## a-HfO2 with an OH site density of 6.7 sites/nm², reaction O-H* + SiCl4 → O-SiCl3* + HCl, 1.19 nm² periodic slab, gas held at 10 Pa
transition-state theory on rev-vdW-DF2//r²SCAN+rVV10 results
remark: this method missed its lab check on sticking probabilities; a lower path may exist; an adduct forms first, over the path's highest saddle; one patch of a glass that a learned potential made; the saddle may be that of another motion
log10 of the net rate per site in s⁻¹, ignoring competing reactions (150 °C): -0.7
log10 of the net rate per site in s⁻¹, ignoring competing reactions (250 °C): -0.5
log10 of the net rate per site in s⁻¹, ignoring competing reactions (350 °C): -0.3
log10 of the net rate per site in s⁻¹, ignoring competing reactions (450 °C): -0.1

## a-SiO2 with an OH site density of 4.1 sites/nm², reaction [C6H5O]* + Ru(tmm)(CO)3 → [C6H5O]Ru(tmm)(CO)2* + CO (Ru(tmm)(CO)3 = tricarbonyl(trimethylenemethane)ruthenium) at a full inhibitor layer of phenol (bound by phenol + OH* → C6H5O* + H2O; 4.1 per nm²), less one molecule per cell,, 1.45 nm² periodic slab, gas held at 10 Pa
transition-state theory on rev-vdW-DF2//r²SCAN+rVV10 results
remark: not checked against measurements; from a constrained structure, not a true saddle; one patch of a glass that a learned potential made; the slab has a lower form; with estimated vibrations
log10 of the net rate per site in s⁻¹, ignoring competing reactions (150 °C): -26.4
log10 of the net rate per site in s⁻¹, ignoring competing reactions (250 °C): -21.7
log10 of the net rate per site in s⁻¹, ignoring competing reactions (350 °C): -18.5

## bare TiN(100) surface, reaction [C4H7O2]* + MoCl5 → Cl* + [C4H7O2]MoCl4* at a full inhibitor layer of butanoic acid (bound by nPrCOOH → C4H7O2* + ½ H2; 5.6 per nm²), 1.78 nm² periodic slab, gas held at 10 Pa
transition-state theory on r²SCAN+rVV10 results
remark: not checked against measurements; each molecule is taken to wait as the bound ion; from a constrained structure, not a true saddle; the adsorbed precursor is ionized, so this holds only at about one per cell; the final products' energy is unknown; with estimated vibrations
log10 of the net rate per site in s⁻¹, ignoring competing reactions (250 °C): -22.9
log10 of the net rate per site in s⁻¹, ignoring competing reactions (400 °C): -15.9
log10 of the net rate per site in s⁻¹, ignoring competing reactions (550 °C): -13.2